Computed values

Compound & System & Theory & Remark & Result \\
\hline
pristine Cu(111) & reaction Ru(tmm)(CO)3 → Ru(CO)3* + tmm* (Ru(tmm)(CO)3 = tricarbonyl(trimethylenemethane)ruthenium) at a full inhibitor layer of butyltrihydroxysilane (bound by Si(nBu)(OH)3 → SiC4H11O3* + ½ H2; 5.4 per nm²), less one molecule per cell,, 1.48 nm² cell & optB88-vdW//r2SCAN+rVV10 & not checked against measurements; a lower path may exist; a surface atom is drawn up, over an unknown barrier; from a constrained structure, not a true saddle; its electronic state is in doubt; the inhibitors move aside, over an unknown barrier; the reference layer relaxed to a lower form & transition-state level, with the zero of energy at the separated reactants 3.35 eV; activation energy from the adsorbed state 3.89 eV; increase in TS energy caused by the inhibitor, relative to the uninhibited surface, each at its best site 3.46 eV \\
pristine Ru(0001) & reaction Ru(tmm)(CO)3 → Ru(tmm)(CO)2* + CO* (Ru(tmm)(CO)3 = tricarbonyl(trimethylenemethane)ruthenium) at a full inhibitor layer of benzoic acid (bound by PhCOOH → C7H5O2* + ½ H2; 1.9 per nm²), less one molecule per cell,, 1.57 nm² cell & optB88-vdW//r2SCAN+rVV10 & not checked against measurements & energy of the adsorbed products relative to the separated reactants -3.49 eV \\
θ-TaN(0001), with a full layer of NH in the places of the next N & reaction N-H* + MoF6 → N-MoF5* + HF, 0.89 nm² cell & r2SCAN+rVV10 & this method missed its lab check on barriers; its electronic state is in doubt & transition-state level, with the zero of energy at the separated reactants -0.29 eV \\
non-crystalline HfO$_{2}$ with an areal fluorine density of 6.7 atoms nm⁻² & MoO2Cl2 adsorbed on a full inhibitor layer of butanethiol (bound by BuSH + F* → C4H9S* + HF; 4.2 per nm²), 1.19 nm² cell & r2SCAN+rVV10 & not checked against measurements; one patch of a glass that a learned potential made; the slab has a lower form & adsorption energy for molecular (undissociated) adsorption, negative if favorable -0.98 eV \\
amorphous WO$_{3}$ surface bearing 4.1 OH groups per square nanometer, a model of the native oxide on W metal & reaction C5H13O3Si* + H2 → C5H14O3Si + H* at a full inhibitor layer of trimethoxy(propyl)silane (bound by Si(nPr)(OMe)3 + H* → SiC5H13O2* + CH4O; 2.0 per nm²), 1.46 nm² cell, gas at 10 Pa & transition-state theory on ωB97M-V//r2SCAN+rVV10 & r2SCAN+rVV10 missed its lab check on layers' densities and losses; one patch of a glass that a learned potential made; the adsorbed and transition states count from slightly different forms of the surface; the reference surface relaxed to a lower form & log10 of the net turnover frequency in s⁻¹ at 150 °C, neglecting competing reactions -24.4; log10 of the net turnover frequency in s⁻¹ at 250 °C, neglecting competing reactions -19.2; log10 of the net turnover frequency in s⁻¹ at 350 °C, neglecting competing reactions -15.8; log10 of the net turnover frequency in s⁻¹ at 450 °C, neglecting competing reactions -13.2 \\
pristine W(110) & reaction MoCl5 → MoCl4* + Cl* at a full inhibitor layer of benzoic acid (bound by PhCOOH → C7H5O2* + ½ H2; 2.0 per nm²), less one molecule per cell,, 1.48 nm² cell & optB88-vdW//r2SCAN+rVV10 & not checked against measurements & energy of the adsorbed products relative to the separated reactants -6.34 eV \\
pristine Mo(110) & reaction [C4H11O3Si]H* + MoO2Cl2 → [C4H11O3Si]MoO2Cl* + HCl at a full inhibitor layer of butyltrihydroxysilane (bound by Si(nBu)(OH)3 → SiC4H11O3* + ½ H2; 5.2 per nm²), 1.54 nm² cell, gas at 10 Pa & transition-state theory on rev-vdW-DF2//r2SCAN+rVV10 & not checked against measurements; from a constrained structure, not a true saddle; the adsorbed precursor is ionized, so this holds only at about one per cell; the reference layer relaxed to a lower form; the top may be a constrained point on the way into the layer; with estimated vibrations & log10 of the net turnover frequency in s⁻¹ at 250 °C, neglecting competing reactions -9.5; log10 of the net turnover frequency in s⁻¹ at 400 °C, neglecting competing reactions -7.6; log10 of the net turnover frequency in s⁻¹ at 550 °C, neglecting competing reactions -6.3 \\
clean (100) surface of TiN & dicobalt hexacarbonyl tert-butylacetylene adsorbed on a full inhibitor layer of aniline (bound by aniline → C6H6N* + ½ H2; 4.5 per nm²), 1.78 nm² cell, gas at 10 Pa & transition-state theory on optB88-vdW//r2SCAN+rVV10 & not checked against measurements; with estimated vibrations & log10(equilibrium coverage) of the molecularly adsorbed species at 250 °C, as a fraction of sites and with reactions neglected -8.1 \\
bare Pt(111) & reaction HfCp(NMe2)3 → Hf(NMe2)3* + C5H5* (HfCp(NMe2)3 = (cyclopentadienyl)tris(dimethylamido)hafnium), 1.07 nm² cell & r2SCAN+rVV10 & this method missed its lab check on barriers; a lower path may exist; crowded by its periodic images; its electronic state is in doubt & activation energy from the adsorbed state 1.30 eV; transition-state level, with the zero of energy at the separated reactants -2.04 eV \\
Si(100)-(2×1) surface with one NH$_{2}$ and one H per dimer and all NH$_{2}$ groups aligned on one side of the row & reaction [C4H9S]* + Ru(tmm)(CO)3 → [C4H9S]Ru(tmm)(CO)2* + CO (Ru(tmm)(CO)3 = tricarbonyl(trimethylenemethane)ruthenium) at a full inhibitor layer of butanethiol (bound by BuSH + NH2* → C4H9S* + NH3; 3.4 per nm²), less one molecule per cell,, 1.18 nm² cell, gas at 10 Pa & transition-state theory on r2SCAN+rVV10 & not checked against measurements; an unconfirmed saddle; with estimated vibrations & Arrhenius activation energy of the reaction from the adsorbed state at 250 °C 1.90 eV; base-10 logarithm of the Arrhenius A factor for reaction from the adsorbed precursor state in s⁻¹ at 250 °C 13.7; decadic logarithm of the rate coefficient in s⁻¹ for reaction out of the adsorbed state at 250 °C -4.6; log10 k$_{r}$ (reverse reaction, k$_{r}$ in s⁻¹) at 250 °C 8.6; base-10 logarithm of the reactive sticking coefficient, 250 °C -17.4 \\
model ruthenium native oxide, disordered RuO$_{2}$ on Ru(0001), OH density 3.8 per nm² & reaction O-H* + HfCpCl3 → O-Hf(C5H5)Cl2* + HCl (HfCpCl3 = trichloro(cyclopentadienyl)hafnium), 1.57 nm² cell & rev-vdW-DF2//r2SCAN+rVV10 & r2SCAN+rVV10 missed its lab check on barriers; a higher saddle may lie on the way; a structure isn't fully relaxed; includes a change of the surface's moments; its electronic state is in doubt; one patch of a glass that a learned potential made; other bonds change too & activation energy from the adsorbed state 1.42 eV \\
amorphous Si3N4 with 4.3 NH2 and 4.3 NH per nm² & reaction [C9H21NO3Si]H* + Hf(NMe2)4 → [C9H21NO3Si]Hf(NMe2)3* + HNMe2 (Hf(NMe2)4 = tetrakis(dimethylamido)hafnium) at a full inhibitor layer of (3-aminopropyl)triethoxysilane (bound by APTES → SiC9H22NO3* + H*; 1.7 per nm²), less one molecule per cell,, 1.16 nm² cell & HSE06-D3(BJ)//r2SCAN+rVV10 & not checked against measurements; its edge-sharing tetrahedra may be unusually reactive; one patch of a glass that a learned potential made; the slab has a lower form & transition-state level, with the zero of energy at the separated reactants 0.60 eV; activation energy from the adsorbed state 1.62 eV; energy of the adsorbed products relative to the separated reactants -0.06 eV; reaction energy from the separated reactants to the separated products -0.41 eV \\